Simulation summary

1. SnTl2Te5 [I4/mcm, #140]: r2SCAN+rVV10 modulus of rigidity 14 GPa, Young modulus 35 GPa
2. Pd8Fe3 [C2/m, #12]: r2SCAN, from the optical spectrum intraband plasma energy ħω_p 4.64 eV
3. LuMoO4 [C2/c]: HSE06 magnetization M 0.0 μ_B/atom
4. Ni5Mn2Ge [P4/mmm, #123]: r²SCAN largest local moment 3.62 μ_B, Js 1.23 T, abs((N_↑ − N_↓)/(N_↑ + N_↓)) at EF 38 %, energy of the lowest non-ferromagnetic order relative to the ferromagnetic state 18 meV per magnetic atom
5. BaSiO3 [R-3m]: r²SCAN lattice thermal conductivity along the most conductive direction at 300 K (BTE, r2SCAN) 5.80 W/mK
6. sulvanite-type copper tantalum telluride: HSE06 computed minimum direct energy gap 2.28 eV
7. Hg2Mg2TeSe3 [C2, #5]: r²SCAN high-frequency dielectric constant ε∞ (r2SCAN) 6.79
8. Mg2AsN3 [Cmc21]: HSE06 computed minimum direct energy gap 4.25 eV
9. Ni3RhAl4 [P4/mmm]: r²SCAN computed band gap 0.0 eV
10. Cu3O2H2F4 [P2_1/c, #14]: r2SCAN+U+rVV10 magnetization M 0.0 μ_B/atom
11. W5Ta6Ti (013) surface [Amm2, #38]: r²SCAN γ_surf 2.9 J/m^2
12. TiHfBa2O6 (101) surface [P4mm, #99]: r²SCAN γ_surf 1.3 J/m^2
13. Y3HgS [Pnma], (203) surface: r²SCAN vacuum work function 3.2 eV
14. IrKS2 [R-3m, #166], wavelength: 850, thickness: 1000, diameter: 20, bias: 1, gap: G0W0, bands: hse06: G0W0 from r2SCAN, with r2SCAN's spin-orbit correction computed photodiode band gap 2.24 eV
15. Au4LiNa2 [R-3m, #166]: r²SCAN mass density 9.91 g/cc, E_compound − E_competing phases 88 meV per atom, E_coh 2.83 eV atom⁻¹, DOS at EF 0.13 per eV per atom
16. FeCrP [Pnma, #62]: r²SCAN computed band gap 0.6 eV
17. TiSi (titanium monosilicide) [Fm-3m, #225]: r²SCAN TDDFT absorption depth at 30.4 nm 12.5 nm, TDDFT absorption depth at 58.4 nm 59.4 nm, TDDFT reflectance at 30.4 nm 0.92 %, TDDFT reflectance at 58.4 nm 7 %
18. Al2MgY3 [P-3m1, #164]: r2SCAN+rVV10 cell volume per atom 24 Å3/atom
19. ordered Sr0.2Ca0.8O [R-3m, #166]: HSE06 computed band gap 5.1 eV
20. FePO4 (iron phosphate) [Imma, #74], (010) facet: r2SCAN+U (remark: may be polar) γ_surf 1.0 J/m^2
21. Au5Pm2 [Ibam, #72]: r²SCAN modulus of rigidity 21 GPa, Young modulus 58 GPa
22. ilmenite-type calcium stannate: MPB, on r2SCAN with the gap of HSE06 shortest anomalous-dispersion wavelength λ_min of a waveguide 608 nm
23. Ruddlesden-Popper strontium orthotitanate [I4/mmm, #139]: G0W0 from r2SCAN, before the exciton computed Eg (G0W0, no excitonic correction) 4.03 eV
24. CaLiP [Pnma, #62]: r2SCAN+U magnetization M 0.0 μ_B/atom